compound	symmetry	case	measured	method	remark	surface energy [J m-2]
Sr2PbO4-type cadmium stannate	-	(010) surface, 14.9 Å film	-	LDA	doubtful: it includes the strain energy of another functional's geometry	1.18
TiVFe2	P4/mmm	(110) surface, 4.1 Å film	-	PET-OMat-S (machine-learned potential)	-	2.32
AlAg	#166	(11-20) surface, 5.8 Å film	-	PBE	doubtful: it includes the strain energy of another functional's geometry	0.79
SnSiO4	Cmmm	(010) surface, 16.1 Å film	-	rev-vdW-DF2	doubtful: it includes the strain energy of another functional's geometry	1.46
SnZnCTe	#160	(11-20) surface, 3.8 Å film	-	MACE-MPA-0 (machine-learned potential)	-	0.33
NiPtCo	#156	(11-20) surface, 3.9 Å film	-	PBEsol	-	2.42
Mo	Im-3m	(110) surface, 15.7 Å film	Mo (Im-3m): mean surface energy 1.96 J/m² (solid at melting point)	PBE	-	2.88
Hf2N2S	P63/mmc	(11-20) surface, 3.6 Å film	-	SevenNet-l3i5 (machine-learned potential)	-	1.16
RhRu	#5	(100) surface, 12.6 Å film	-	PBEsol	-	3.19
SnGeS$_2$	#8	(010) surface, 3.9 Å film	-	WC	doubtful: it includes the strain energy of another functional's geometry	0.20
GeSiO$_4$	#20	(110) surface, 10.0 Å film	-	PW91	doubtful: it includes the strain energy of another functional's geometry	1.00
CuAl$_2$	#12	(100) surface, 6.7 Å film	-	LDA (VWN)	doubtful: it includes the strain energy of another functional's geometry	1.15
MnFe2Co2	Imm2	(010) surface, 3.5 Å film	-	MEAM (force field)	-	2.03
CdSnS2	P4/mmm	(110) surface, 5.6 Å film	-	PBEsol	-	0.27
AgYCs$_2$F$_6$	#225	(110) surface, 13.3 Å film	-	SevenNet-l3i5 (machine-learned potential)	-	0.23
InAlSc$_2$N$_4$	#8	(010) surface, 7.8 Å film	-	r²SCAN+D3(BJ)-ATM	doubtful: it includes the strain energy of another functional's geometry	2.71
Al$_5$P$_2$As$_3$	#119	(100) surface, 4.0 Å film	-	LDA	doubtful: it includes the strain energy of another functional's geometry	0.81
Co$_2$SrAs$_2$	#139	(101) surface, 11.1 Å film	-	r²SCAN	doubtful: it includes the strain energy of another functional's geometry	1.03
CdBe$_3$S$_2$Te$_2$	#160	(11-20) surface, 7.8 Å film	-	PBE	-	0.23
zinc-blende AlAs	F-43m	(110) surface, 10.1 Å film	-	r²SCAN	doubtful: it includes the strain energy of another functional's geometry	0.86
SiAl$_2$	#164	(10-10) surface, 17.2 Å film	-	PBE+D3	doubtful: it includes the strain energy of another functional's geometry	1.12
AlScN$_2$	#156	(11-20) surface, 5.0 Å film	-	PBEsol	-	1.71
cadmoselite (cadmium selenide)	-	(10-10) surface, 14.8 Å film	-	rVV10	doubtful: it includes the strain energy of another functional's geometry	0.40
CdZnO$_2$	#123	(110) surface, 9.2 Å film	-	MACE-MPA-0 (machine-learned potential)	-	0.37
NiCoHfSi$_2$	#119	(100) surface, 7.4 Å film	-	PBE	doubtful: it includes the strain energy of another functional's geometry	2.42
indium bismuthide (InBi)	#194	(11-20) surface, 8.7 Å film	-	r²SCAN	doubtful: it includes the strain energy of another functional's geometry	0.30
TiNbAl6	C2/m	(010) surface, 3.8 Å film	-	PBE	-	1.87
Ga2Al2N3P	P3m1	(11-20) surface, 5.0 Å film	-	PBE	-	1.05
zinc-blende indium antimonide	#216	(110) surface, 7.0 Å film	-	PBEsol	doubtful: it includes the strain energy of another functional's geometry	0.47
HfZr2N3	Immm	(001) surface, 9.6 Å film	-	optB86b-vdW	doubtful: it includes the strain energy of another functional's geometry	2.89
FeCo	#74	(010) surface, 5.9 Å film	-	PBEsol	-	2.71
Li2CaSiO4	I-42m	(100) surface, 10.0 Å film	-	MACE-MPA-0 (machine-learned potential)	-	1.00